Crystal, Symmetry, System, Functional, Remark, Result
TaOS, Cmmm, -, SevenNet-0 (machine-learned potential), -, volume 15.4 Å³ per atom
orthorhombic NiS₃, No. 47, -, GGA-PBEsol, -, density 4.646 g/cm³; mean distance to the nearest neighbour 2.369 Å; lattice constant a 3.400 Å; lattice constant b 3.437 Å; lattice constant c 4.737 Å; mean distance from the Ni site to its 6 nearest neighbours 2.401 Å
cubic NbCo, No. 221, -, MACE-MPA-0 (machine-learned potential), -, volume 14.6 Å³ per atom
orthorhombic ordered Ta₀.₅Nb₀.₅N, No. 25, +2% equibiaxial strain in (001), GGA-PBE, -, "density of states within about 0.2 eV of the Fermi level 0.048 states/eV per atom; energy relative to the unstrained cell 19.27 meV/atom; mean in-plane stress, positive in tension 13.69 GPa"
NaGe3, Pm-3m, -, PET-OMAD-S (machine-learned potential), -, longitudinal speed of sound in a polycrystal 3.845 km/s; transverse speed of sound in a polycrystal 1.927 km/s; elastic Debye temperature 242.2 K
trigonal Ta₂NbMoCo₈, No. 156, -, GGA-PBE, -, lattice constant a 4.748 Å; lattice constant c 7.701 Å; density 11.29 g/cm³; mean distance to the nearest neighbour 2.477 Å; shortest distance from Nb to its first shell of neighbours 2.758 Å; longest distance from Nb to its first shell of neighbours 2.955 Å
hexagonal Ti₇V, No. 187, -1% equibiaxial strain in (0001), GGA-PBEsol, -, calculated band gap 0.00 eV
orthorhombic Ba₂FeNbO₆, No. 38, FM state, HSE, -, largest spin moment on one atom 4.046 μB
Sn2Sb2Te5, R3m, +1% biaxial strain in the (0001) plane, LDA, -, "energy relative to the unstrained cell 1.428 meV/atom; mean in-plane stress, positive in tension 0.700 GPa"
Hf4GaN3, P63/mmc, -, rVV10, doubtful: it includes the strain energy of another functional's geometry, formation energy -1.41 eV per atom
orthorhombic ordered PbZr₀.₅Ti₀.₅O₃, No. 25, -2.4% equibiaxial strain in (010), PET-MAD-S 1.6 (machine-learned potential), -, "energy relative to the unstrained cell 10.77 meV/atom; mean in-plane stress, positive in tension -5.549 GPa"
Na2FeO4, Cmcm, -2.4% biaxial strain in the (001) plane, GGA-PBE, -, longest distance from Fe to its first shell of neighbours 1.664 Å; strain normal to the (001) plane 1.774 %